Computed values

## BaSrZr2O6 (Amm2), -1% biaxial strain in the (001) plane
DFT (PBEsol) results
effective mass of electrons: 0.49 m_0

## orthorhombic ZrTiO4 (Pmn21), shear strain of +6.75% between the [100] and [010] directions
DFT (PBEsol) results
effective mass of electrons: 0.93 m_0

## anhydrite (CaSO4) (Cmcm), (100) biaxial strain, ε = +0.5%
DFT (PBEsol) results
effective mass of electrons: 0.52 m_0

## rhombohedral CdZnTe2 (R3m), (0001) biaxial strain, ε = -2%
DFT-LDA results
effective mass of electrons: 0.07 m_0

## tetragonal SrPbSnTiO6 (I-4), (100) biaxial strain, ε = +0.75%
DFT (PBE) results
remark: doubtful
effective mass of electrons: 0.60 m_0

## orthorhombic Na2SiO3 (Cmc21), (010) biaxial strain, ε = +2.4%
GLLB-SC results
effective mass of electrons: 0.54 m_0

## trigonal Sc2Ge2Te5 (P-3m1)
rev-vdW-DF2 results
effective mass of electrons: 0.50 m_0

## monoclinic TiGe2O6 (C2), (010) biaxial strain, ε_∥ = -3%, ε_⊥ = 0
DFT (PBE) results
effective mass of electrons: 1.23 m_0

## trigonal ScGaAlN3 (P3m1), shear strain of +1.8% between the [1-100] and [11-20] directions
DFT (PBE) results
remark: doubtful
effective mass of electrons: 0.47 m_0

## cubic Bi2Sn2O7 (Fd-3m), at the lattice parameters of Bi2Ru2O7
DFT-LDA results
effective mass of electrons: 0.38 m_0

## LaScNb2O8 (I-4), +1.5% uniaxial strain along [001]
DFT (PBEsol) results
remark: doubtful
effective mass of electrons: 3.66 m_0

## tetragonal Lu2YAlO6 (I4/m), at the lattice parameters of Lu2ScAlO6
TPSS results
effective mass of electrons: 0.35 m_0

## Ga4TeSe2S, 2D sheet
r2SCAN meta-GGA results
effective mass of electrons: 0.23 m_0

## monoclinic Ga2PAs (Cm), (100) biaxial strain, ε_∥ = -3%, ε_⊥ = 0
GLLB-SC results
effective mass of electrons: 0.36 m_0

## rhombohedral Ga5PAs4 (R3m), (0001) biaxial strain, ε = +0.5%
TPSS results
effective mass of electrons: 0.05 m_0

## HfSnO4 (I41md), at 15 GPa
DFT (PBE) results
effective mass of electrons: 0.32 m_0